Calculated properties

At the r2SCAN level, monoclinic TaAlGe (space group C2/c, monoclinic) shows a bulk resistivity times mean free path along the axis where the product is largest of 17.8 ×10⁻¹⁶ Ω m².

According to HSE06, Rb3MgH5 (space group I4/mcm) has a theoretical direct band gap of 4.10 eV and a theoretical SOC-corrected band gap of 4.04 eV.

When CaGeO3 (P-1) is measured, the density is 3.75 g/cm³ (wollastonite type). At the r2SCAN level, triclinic CaGeO<sub>3</sub> (calcium metagermanate) (space group P-1, triclinic) shows a convex hull distance ΔE<sub>hull</sub> of 21 meV/atom, an E<sub>coh</sub> per atom of 5.41 eV atom⁻¹ and a density of 3.96 g/cc.

At the r2SCAN level, tetragonal RhSb<sub>2</sub>O<sub>6</sub> (space group P4<sub>2</sub>/mnm, tetragonal) shows an unscreened Drude plasma frequency ħω_p of 2.62 eV, a smallest principal Drude plasma energy ħω_p of 1.68 eV, a solar-weighted absorptance of an optically thick sample of 72 %, a visible light transmittance of a 10 nm film of 70 %, a hyperbolic window width of 0.00 eV and an average imaginary part of the interband relative permittivity (800–2500 nm) of 6.6.

At the r2SCAN level, tetragonal CaYMgZn (space group P4mm, tetragonal) shows an Y 4d orbital occupancy per atom of 2.7, a barycentre of the filled part of the Y 4d band referenced to the Fermi energy of -1.33 eV, a Zn 3d orbital occupancy per atom of 10 and a barycentre of the filled part of the Zn 3d band referenced to the Fermi energy of -7.13 eV.

At the r2SCAN+U level, orthorhombic Rb<sub>2</sub>CrCl<sub>5</sub>·H<sub>2</sub>O (space group Pnma, orthorhombic) shows an elastic stiffness constant C<sub>44</sub> of 11.5 GPa, an elastic stiffness constant C<sub>55</sub> of 8.7 GPa and an elastic stiffness constant C<sub>66</sub> of 11.1 GPa.

According to r2SCAN, BaAg4Au8 (space group I4/mmm) has a mean Bader effective charge Q<sub>B</sub> of Ba of 1.39 e, a mean Bader effective charge Q<sub>B</sub> of Ag of 0.17 e and a mean Bader effective charge Q<sub>B</sub> of Au of -0.26 e.

According to r2SCAN+rVV10, tetragonal Tl<sub>5</sub>In<sub>3</sub>Se<sub>8</sub> (space group P-42m, tetragonal) has a Se 4p orbital occupancy per atom of 4.5 and a centroid of the occupied Se 4p PDOS (E<sub>VBM</sub> = 0) of -2.44 eV.

At the r2SCAN level, orthorhombic Ba<sub>3</sub>Ag<sub>3</sub>Al<sub>8</sub> (space group Immm, orthorhombic) shows a shear modulus of elasticity of 31.6 GPa, a Young's modulus of elasticity of 78.0 GPa, a lateral contraction ratio ν of 0.23, a density of 4.58 g/cc, a K of 46.3 GPa and a universal anisotropy index A^U of 0.60.

According to r2SCAN, BaLa2BeO5 (space group P21/c) has a minimum beryllium–oxygen bond distance d<sub>min</sub> of 1.63 Å, a minimum lanthanum–oxygen bond distance d<sub>min</sub> of 2.43 Å and a minimum barium–oxygen bond distance d<sub>min</sub> of 2.71 Å.

At the HSE06 level, Na5GaGe2 (space group P21/m) shows a theoretical direct band gap of 1.00 eV and a theoretical SOC-corrected band gap of 0.37 eV.

At the r2SCAN level, hexagonal Hf<sub>4</sub>InC<sub>3</sub> (space group P6<sub>3</sub>/mmc, hexagonal) shows an ε<sub>2</sub>^inter(0.5 eV) of 34, an ε<sub>2</sub>^inter(0.75 eV) of 28, an ε<sub>2</sub>^inter(1 eV) of 20, an ε<sub>2</sub>^inter(1.25 eV) of 17, an ε<sub>2</sub>^inter(1.5 eV) of 19 and an ε<sub>2</sub>^inter(2 eV) of 21.